HSE06+SOC predicts that In0.875Ga0.125P0.6875Sb0.3125/In0.5625Ga0.4375As0.75Sb0.25 on GaSb(001) has a valence band offset (In0.875Ga0.125P0.6875Sb0.3125 relative to In0.5625Ga0.4375As0.75Sb0.25) of -0.068 eV and a theoretical energy gap of In0.5625Ga0.4375As0.75Sb0.25 of 0.178 eV.
a dielectric-dependent hybrid+SOC gives the LaScO3/KTa0.5Sb0.5O3 heterojunction on KTa0.5Sb0.5O3(001) a valence band offset (LaScO3 relative to KTa0.5Sb0.5O3) of 0.496 eV, a theoretical energy gap of LaScO3 of 6.206 eV and a theoretical energy gap of KTa0.5Sb0.5O3 of 5.050 eV.
a dielectric-dependent hybrid+SOC gives the BiAl0.25Lu0.75O3/PbHfO3 heterojunction on BaSnO3(001) a valence band offset (BiAl0.25Lu0.75O3 relative to PbHfO3) of -0.224 eV, a theoretical energy gap of BiAl0.25Lu0.75O3 of 3.457 eV and a theoretical energy gap of PbHfO3 of 3.327 eV.
a dielectric-dependent hybrid+SOC predicts that the SrZr0.25Hf0.75O3/PbZrO3 heterojunction on SrZr0.25Hf0.75O3(001) has a valence band offset (SrZr0.25Hf0.75O3 relative to PbZrO3) of -1.346 eV, a theoretical energy gap of SrZr0.25Hf0.75O3 of 6.275 eV and a theoretical energy gap of PbZrO3 of 3.538 eV.
a dielectric-dependent hybrid+SOC predicts that the β-(Al0.125Ga0.875)2O3/β-(Al0.75In0.25)2O3 heterojunction on β-Ga2O3(010) (remark: this method failed a lab check: barrier for holes) has a valence band offset (β-(Al0.125Ga0.875)2O3 relative to β-(Al0.75In0.25)2O3) of 0.259 eV.
a dielectric-dependent hybrid+SOC predicts that the LaScO3/PbZr0.5Sn0.5O3 heterojunction on BaSnO3(001) has a valence band offset (LaScO3 relative to PbZr0.5Sn0.5O3) of -0.636 eV, a theoretical energy gap of LaScO3 of 6.044 eV and a theoretical energy gap of PbZr0.5Sn0.5O3 of 3.336 eV.
a dielectric-dependent hybrid+SOC predicts that the AgTaO3/KNbO3 heterojunction on AgTaO3(001) has a valence band offset (AgTaO3 relative to KNbO3) of 0.496 eV, a theoretical energy gap of AgTaO3 of 3.324 eV and a theoretical energy gap of KNbO3 of 2.962 eV.
a dielectric-dependent hybrid+SOC gives the CaSnO3/Ba0.5Sr0.5TiO3 heterojunction on CaSnO3(001) a valence band offset (CaSnO3 relative to Ba0.5Sr0.5TiO3) of -1.130 eV, a theoretical energy gap of CaSnO3 of 4.986 eV and a theoretical energy gap of Ba0.5Sr0.5TiO3 of 3.280 eV.
a dielectric-dependent hybrid+SOC predicts that BaZrO3/LaGa0.25Y0.75O3 on BaZrO3(001) has a valence band offset (BaZrO3 relative to LaGa0.25Y0.75O3) of -0.217 eV, a theoretical energy gap of BaZrO3 of 5.163 eV and a theoretical energy gap of LaGa0.25Y0.75O3 of 6.258 eV.
a dielectric-dependent hybrid+SOC gives the LaGaO3/BaTiO3 heterojunction on BaTiO3(001) a valence band offset (LaGaO3 relative to BaTiO3) of -0.335 eV, a theoretical energy gap of LaGaO3 of 5.449 eV and a theoretical energy gap of BaTiO3 of 3.187 eV.
a dielectric-dependent hybrid+SOC gives the Sr0.5Pb0.5HfO3/PbSnO3 heterojunction on PbSnO3(001) a valence band offset (Sr0.5Pb0.5HfO3 relative to PbSnO3) of 0.257 eV, a theoretical energy gap of Sr0.5Pb0.5HfO3 of 4.212 eV and a theoretical energy gap of PbSnO3 of 3.003 eV.
HSE06+SOC predicts that the Cd0.25Mg0.75S0.625Se0.375/InGaAs (In fraction 0.5) heterojunction on InP(110) has a valence band offset (Cd0.25Mg0.75S0.625Se0.375 relative to In0.5Ga0.5As) of -1.771 eV, a theoretical energy gap of Cd0.25Mg0.75S0.625Se0.375 of 3.076 eV and a theoretical energy gap of In0.5Ga0.5As of 0.644 eV.